Calculated properties

zinc-blende gallium(III) arsenide, Ge_i migration, path: the lowest for long-range travel, charge 0 | PBEsol (remark: the same calculation in r2SCAN missed its lab check) | lowest eigenvalue of the saddle-point elastic dipole tensor relative to the orientation-averaged ground state (positive for lattice expansion): -5.5 eV | middle eigenvalue of ΔP = P_saddle − ⟨P_ground state⟩, with ⟨ ⟩ the average over orientations (positive for lattice expansion): 0.3 eV | maximum eigenvalue of the elastic dipole difference P_saddle − ⟨Pgs⟩, with ⟨ ⟩ the average over orientations (positive = expansive): 2.8 eV
monoclinic hafnia, complex formed by substitutional C on the O site and substitutional W on the Hf site (CO–WHf), charge -1, spin 1/2, on the O site with 4 Hf at a mean 2.20 Å, about C1 symmetry, nucleus: O with 1 W at 2.14 Å and 3 Hf at 2.15 to 2.29 Å, 2.14 Å from the atom with the most spin | HSE06 | isotropic ¹⁷O hyperfine constant A_iso: -4.67 MHz | anisotropic part b of the ¹⁷O hyperfine interaction (A∥ = a_iso + 2b): -3.58 MHz | ¹⁷O quadrupolar coupling constant CQ: -1.56 MHz | η_EFG: 0.31 | Voronoi atomic spin population ρ: 0.029 electrons | spin-up minus spin-down p occupation in the atom's PAW sphere: 0.007 electrons
gas-phase protolysis SiH(CH3)3 + CH3C(O)OH → Si(CH3)3(OC(CH3)(O)) + H2 | r²SCAN-D4//ωB97X-D3(BJ) (remark: the same calculation in ωB97M-V missed its lab check on activation energies) | enthalpy barrier at 298 K with respect to the free reactants on the singlet potential energy surface: 88.2 kJ mol⁻¹
shorted thin-film capacitor of wurtzite-structured ZnO(0001) with N-terminated ZrN(111) as top and bottom electrodes, 8 cation monolayers, single-domain state, abrupt contacts to rs-ZrN strained onto the film | RPBE on r²SCAN+rVV10 geometries (remark: not checked against measurements; carriers spilled into the film in r2SCAN+rVV10, so barriers and fields reflect a pinned band edge, not the interface) | out-of-plane electric field Ez inside the film (negative if antiparallel to P): -6.8 MV/cm
2H-tungsten diselenide, complex formed by substitutional N on the Se site and a Se vacancy (NSe–VSe), 2H polytype, at the measured lattice, charge 0, C1 but nearly C3v symmetry | RPBE | interatomic distance d_N–W from the defect N, averaged over 3 adjacent W atoms: 1.958 Å
rutile GeO2 (P42/mnm) containing 7.5×10²⁰ cm⁻³ substitutional Ti on Ge sites (2.08% site fraction), without spin-orbit coupling, periodic arrangement of neutral dopant atoms, undoped bulk r2SCAN cell dimensions | r2SCAN (remark: not checked against measurements) | conduction band velocity normalized to the undoped band's at the level one electron per dopant would reach (corrected for the dopant array's band folding): 0.97 | spectral weight retained by the unfolded CB at the energy that one electron per dopant would fill it to: 97 % | Ti-projected weight of the conduction band at the EF expected for one electron per dopant: 0.4 % | replaced-atom character of the undoped conduction band at the energy corresponding to a filling of one electron per dopant: 1.2 %
bare Co(0001), Si atom (bonded to 3 Co of the surface) of reacted SiI4 (split into Si (on Co) and 4 × I (on Co)), coverage 1.19 per nm² | PBEsol ΔSCF on r²SCAN+rVV10 geometries (remark: its lab check passed, but had no case like this; other products may be lower) | Si 2p3/2 BE (vs. EF, one-point calibration to experiment): 99.22 eV
β-Ga2O3 [C2/m], Bi on Ga's site, charge +1, spin 1/2, on the Ga site with 6 O at a mean 2.00 Å, about Cs symmetry, nucleus: Bi with 6 O at 2.14 to 2.25 Å, part of the defect and with the most spin | PBEsol on HSE06 geometries | Voronoi atomic spin population ρ: 0.186 electrons
InAl3As4 [P-43m], Pt on In's site, an ordered alloy | DD-RSH-CAM | nearest-neighbour Pt–As distance, charge state -1: 2.44 Å | platinum displacement from the lattice site in the -1 charge state: 0.19 Å | nearest-neighbour Pt–As distance, charge state -2: 2.45 Å | platinum displacement from the lattice site in the -2 charge state: 0.01 Å | nearest-neighbour Pt–Al distance, charge state -3: 2.46 Å | platinum displacement from the lattice site in the -3 charge state: 0.56 Å
wurtzite aluminum nitride [P6_3mc, #186], substitutional Os on the Al site (OsAl), net magnetization 1 μB (q = 0), 2 μB (q = -1) | r2SCAN (remark: this method missed its lab check) | (1-/0) charge transition level above the VBM: 3.36 eV | (1-/0) charge transition level below the CBM: 1.55 eV
hydroxylated (101) face of α-cristobalite SiO2 with 4.9 OH nm⁻² present as single silanols, band of the Si-O stretch of OH bonded to Si (mixed with the motion of the slab's own bonds; the lower in wavenumber of 2 such; one mode per cell) at the reacting site after the step O-Ru(C5H5)* + H2O → O-Ru(OH)* + CpH (earlier: RuCp2 binds at O-H and loses Cp as CpH), in-plane cell area of 1.6 nm² | r²SCAN+rVV10 (remark: the product may have lower forms) | d_avg of the bonds involved in the stretching mode: 1.627 Å | axial component of the bond's Cartesian interatomic force constant: 26.9 eV/Å² | assigned motion's contribution to the vibrational band: 62 %
the reaction HN(CH3)2* → N(CH3)2* + H* on Al-terminated Ni2Al3(10-11) | RPBE//rev-vdW-DF2 | ETS − EIS, with the adsorbed reactant as initial state: 0.85 eV | energy of the activated complex relative to the reactant in the gas phase: 0.18 eV
α-Al2O3 [R-3c], C on Al's site next to Hf on Al's site, charge +2, atom: O with 1 C at 1.30 Å and 1 Al at 2.01 Å, 1.3 Å from the defect | r2SCAN | ground-state partial charge on oxygen from Bader analysis: -1.37 e | Δq_Bader(O) relative to the pristine bulk: 0.30 e
hydrogen-free silicon oxycarbide glass with 9 atomic percent carbon (simulated as Si42C10O64), reaction Si-O + H2S → Si-SH + H-O of one molecule with one Si-O bond, one bond chosen as representative, 1.67 Å long, coordination 3 O + 1 C at the attacked Si and 2 Si at the leaving O, angle at that O 131° | r²SCAN+rVV10 (remark: not checked against measurements; the glass is a bond-switching model) | reactant complex energy with respect to the isolated molecule and the empty glass: -0.47 eV
aqueous acid attack by H3O⁺ on cluster-modeled low-k organosilicate (Si(CH3)(OH)2-OSiH3) with hydrolytic Si-O bond rupture, without additional explicit water molecules, etchant 1 mol L⁻¹, associative route | LC-ωPBE-D3(BJ)/SMD//B3LYP-D4 (remark: this method missed its lab check; with so few waters the barrier may be far off) | Gibbs free energy of activation ΔG‡ at 25 °C for the greatest climb from the reactants or any previously reached minimum: 76.1 kJ mol⁻¹ | lg(k/s⁻¹) per bond from Eyring theory at 25 °C and c(etchant) = 1 mol/L: -0.5
Br-terminated Si(100)-(2×1), one Br per dimer atom, etch step (*Si)2(*SiBr)SiBr + H(g) → (*Si)(*SiBr)SiHBr + *Si• (H• breaking the Si-Si back bond), surface area of 1.18 nm² per cell | r²SCAN+rVV10 (remark: the saddle may be that of another motion) | ZPVE correction to the activation barrier from the adsorbed state: 0.01 eV | ZPE correction to the transition-state energy (vs. separated reactants): 0.04 eV
amorphous In-Ga-Zn oxide (In:Ga:Zn = 1:2:1), O atom (bonded to 2 In, 1 Ga and 1 Zn; to 2 In and 2 Ga without the defect; 2.30 Å from the defect) at an O vacancy holding one H (charge +1; as H on metal; the missing O was bonded to 1 In and 2 Zn; nearest metals Zn at 1.9 Å, In at 1.9 Å, Zn at 1.9 Å, Ga at 3.5 Å and Ga at 3.7 Å) | r2SCAN (remark: not checked against measurements; a learned potential made the glass; includes a lasting rearrangement of the glass; without the cell's charged background, about 0.2 eV higher per unit of positive charge; with the core hole its sign may differ) | initial-state oxygen 1s core-electron binding energy minus its mean value in the film without defects: -0.10 eV | initial-state chemical shift of the O 1s XPS binding energy from the same atom's defect-free value: -0.21 eV
the transition state of the gas-phase protolysis Hf(CH3O)(NH2)3 + NH3 → Hf(NH2)4 + CH3OH, singlet path | ωB97X-D3(BJ) | r_Hf–O (breaking bond): 2.27 Å | order of the breaking hafnium-oxygen bond from Mayer analysis: 0.43 | r_H–N (breaking bond): 1.40 Å | order of the breaking hydrogen-nitrogen bond from Mayer analysis: 0.37 | interatomic distance R(Hf-N) of the incipient bond: 2.23 Å | Mayer bond order of the forming Hf-N bond: 0.69
interstitial hydrogen in amorphous indium titanium oxide (In:Ti = 5:1), number of atoms: 155, sample index: 6 | DD-PBE0 (remark: a learned potential made the glass; the activation energy is too high, to judge by measurements on In-Ga-Zn oxides) | percolation threshold energy for long-range hopping above the most stable site, charge state +1: 1.42 eV
amorphous Al2O3 film on amorphous InGa3Zn2O8, Al atom (bonded to 4 O at 1.81 to 1.93 Å and 1 N at 1.84 Å; bonded to the added N; 3.4 Å into the amorphous Al2O3 from the interface) at an O vacancy with added N (charge 0; spin moment 1 μB; 5.2 Å into the amorphous Al2O3 from the interface) in a stack | r²SCAN ΔSCF on HSE06 geometries (remark: atoms' shifts narrowly missed their lab check; one small model of the interface; the mean of any spin-split line; includes a wider rearrangement of the stack; the frozen core made Al's shifts 12% off in test molecules) | Al 2p core-electron binding energy shift (ΔCEBE), zeroed at the interior average of the amorphous Al2O3 film without the defect: -0.55 eV
niobium metal (Nb) [Im-3m, #229], substitutional Ga on the Nb site at the 1/2⟨111⟩ 71° mixed dislocation, b = 1/2⟨111⟩, line direction ⟨111⟩, slip plane (110), defect spacing of 8.5 Å along the line | r²SCAN on PBEsol geometries (remark: this method missed its lab check in other metals) | binding energy to the dislocation (positive = attractive): 0.44 eV
substitutionally Ge-doped MgZnO2 (Pmc21, 12.5% of Mg sites, 2.6×10²¹ cm⁻³), ordered alloy, neutral dopants in a periodic supercell, undoped r2SCAN lattice parameters, without SOC | TASK on r²SCAN geometries (remark: not checked against measurements; the host is distorted throughout the cell; the valence band edge is ill-defined) | energy of the lowest VBM-derived level in the doped crystal relative to the undoped VBM: -0.267 eV | VBM spectral weight (lowest split component): 49 % | ΔE on doping of the 2nd-lowest split VBM level: 0.234 eV | spectral weight of the second-lowest sublevel of the split valence band edge: 31 %
amorphous In-Ga-Zn-O (In:Ga:Zn = 1:3:2), Ga atom (bonded to 4 O; 3.44 Å from the defect) at an O vacancy holding one H (charge +1; as H on metal; the missing O was bonded to 3 Ga; nearest metals Ga at 1.8 Å, Ga at 1.8 Å, Ga at 3.3 Å, Ga at 3.4 Å and Ga at 3.4 Å) | HSE06 on r²SCAN geometries (remark: such values missed their lab check; a learned potential made the glass) | quadrupole interaction constant C_Q of the ⁷¹Ga nucleus: 24.4 MHz
ordered Hf0.5Zr0.5O2 [Pc, #7], complex formed by substitutional W on the Hf site and a Hf vacancy (WHf–VHf), polar orthorhombic phase, Hf and Zr in alternate (001) planes, charge -3, spin 1/2, about C1 symmetry, nucleus: Zr with 7 O at 2.03 to 2.26 Å, 3.42 Å from the atom with the most spin | HSE06 (remark: hardly checked against measurements for such a metal; the isotropic part lacks core polarization) | Zr-91 spin-dipolar hyperfine constant A_dip (A∥ = A_iso + 2A_dip): -0.68 MHz